When ScAgCs2F6 [P4/mmm, #123] is calculated with r2SCAN, the enthalpy of formation is -3.2 eV per atom.
When B2CS [Pna21, #33] is calculated with r2SCAN, the enthalpy of formation is -0.2 eV per atom.
When Fe2O3 [C2/c, #15] is calculated with PBE, the enthalpy of formation is -1.3 eV per atom. As measured, Fe2O3 (α, R-3c) has a formation enthalpy of -824.2 kJ/mol (298 K).
When AgPdTe2 [P-3m1] is calculated with r²SCAN+rVV10, the enthalpy of formation is -0.2 eV per atom.
We ran r2SCAN on YbLiSb [Pnma, #62] and found that its enthalpy of formation is -1.1 eV per atom.
When Li7Si2NO10 [Cm, #8] is calculated with r2SCAN, the enthalpy of formation is -2.2 eV per atom.
We ran r2SCAN on Re2Eu [P63/mmc, #194] and found that its enthalpy of formation is 0.2 eV per atom.
We ran r²SCANh on Sr2SeS [R-3m] and found that its enthalpy of formation is -2.5 eV per atom.
We ran r2SCAN on Mn2NaSbTe [P4mm, #99] and found that its enthalpy of formation is -0.6 eV per atom.
We ran r2SCAN on PtRhEr2H [P4/mmm, #123] and found that its enthalpy of formation is -1.0 eV per atom.
We ran PBE on PdNa2 [I4/mcm, #140] (no spin) and found that its enthalpy of formation is -0.1 eV per atom.
When CrAlO4H2 [P-3m1, #164] is calculated with r2SCAN, the enthalpy of formation is -2.2 eV per atom.
When CoFe5P3 [Ama2, #40] is calculated with r2SCAN, the enthalpy of formation is -0.3 eV per atom.
We ran r²SCAN+rVV10 on K2BaCu3As3 [P-62m] and found that its enthalpy of formation is -0.5 eV per atom.
When SnAl5Ba5 [P-6m2, #187] is calculated with r2SCAN, the enthalpy of formation is -0.4 eV per atom.
When ThGeS [I4/mmm, #139] is calculated with r2SCAN, the enthalpy of formation is -1.6 eV per atom.
We ran PBE on ThCr2Si2-type Ir2SmSi2 and found that its enthalpy of formation is -1.1 eV per atom.
We ran r²SCAN+rVV10 on Sr2N [P-3m1, #164] and found that its enthalpy of formation is -0.7 eV per atom.
We ran r2SCAN on Li2KF3 [Cmc21, #36] and found that its enthalpy of formation is -3.1 eV per atom.
When NiZrGe [Pnma, #62] is calculated with PBE, the enthalpy of formation is -0.8 eV per atom.
When Zn2RbSb2 [I4/mmm, #139] is calculated with r²SCAN+rVV10, the enthalpy of formation is -0.3 eV per atom.
We ran PBE on Al2CsF7 [R-3m, #166] and found that its enthalpy of formation is -3.3 eV per atom.
We ran r2SCAN on cubic antiperovskite PbCa3O (no spin) and found that its enthalpy of formation is -1.8 eV per atom.
When NbTlTeO6 [Ima2, #46] is calculated with HSE06, the enthalpy of formation is -1.7 eV per atom.